Calculations on a (1 0 4) slab of MnNi3Al4 (space group P4/mmm, tetragonal) with r²SCAN yield a WF of 4.8 eV. With r²SCAN, we obtain for cubic SrSnO3 a bulk modulus B of 167 GPa. With r²SCAN, we obtain for NaU2Hf4P7 (space group P-6m2, hexagonal) (remark: the magnetic order is undecided) an energetic preference for ferromagnetism over the lowest-lying alternative ordering of -2 meV per magnetic atom. With the Bethe-Salpeter equation (on r2SCAN's bands), we obtain for Cs2HfI4Br2 (space group Imm2) (gap: G0W0) a BSE binding energy of the lowest singlet exciton of 0.912 eV, an E(first bright exciton) − E(S_1) of 82 meV, an energy of the first non-dark singlet exciton relative to the lowest singlet of 0.000 meV, a total oscillator strength of the lowest bright exciton of 0.16 per nm³, a f_osc (first bright exciton, optimal polarization) of 0.5 per nm³ and an E(S_1) − E(T_1) of 158.6 meV. With r2SCAN+D4, we obtain for GeSi4Br2 (space group P-3m1) a total magnetic moment per atom of 0.0 μB per atom. Calculations on the (10-11) surface of LuHf2Os6 (space group R-3m) with r²SCAN yield a WF of 3.7 eV. With r²SCAN, we obtain for TaNi5Be2 (space group P4/nmm, tetragonal) a D_calc of 9.88 g/cc, a formation energy with respect to competing phases of 2 meV per atom, a crystal binding energy relative to isolated atoms of 5.25 eV atom⁻¹ and a N(E_F) of 0.20 per eV per atom. Calculations on Ni4AuGa3 (space group Cmmm, orthorhombic) with r²SCAN yield an E_form of -0.3 eV atom⁻¹. With r2SCAN+rVV10, we obtain for NaBiTeS (space group P4/nmm, tetragonal) a D_calc of 5.39 g/cc, a formation energy with respect to competing phases of 158 meV per atom and a crystal binding energy relative to isolated atoms of 2.93 eV atom⁻¹. With GGA-PBEsol, we obtain for the (15-1) surface of WSi2 (space group C2/m) an E_surf of 2.3 J/m^2. Calculations on TaSbO4F2 (space group Pnma, orthorhombic) with r2SCAN+rVV10 yield a V/N of 15 A^3/atom. With the study of a defect in HSE06 (with r2SCAN+rVV10's lattice and size correction), we obtain for Se vacancy in Cu2CdSiSe2S2 (space group Pmn21) a donor level below the CBM (HSE06) of 1.83 eV, an acceptor transition level of the defect above the valence band maximum (HSE06) of 1.79 eV and a HSE06 ionization energy of the deepest defect level, measured from the nearer band edge of 0.12 eV.